When polar orthorhombic (Pca21) Hf0.5Zr0.5O2 with Ho on 18.8% of the cation sites and compensating vacancies on 4.69% of the O sites (stress-free, one quasi-random Hf13Zr13Ho6O61 cell, single domain, axis 1 the long one and 3 along the polarization as counted from fluorite) is calculated with r²SCAN+rVV10 (remark: not checked against measurements; the polar phase is strongly distorted; a more distorted form of the stress-free polar phase is lower), the 31 component of the piezoelectric stress tensor e is 0.78 C/m2, the 32 component of the piezoelectric stress tensor e is -0.31 C/m2, the 15 component of the piezoelectric stress tensor e is 0.23 C/m2 and the 24 component of the piezoelectric stress tensor e is 0.43 C/m2.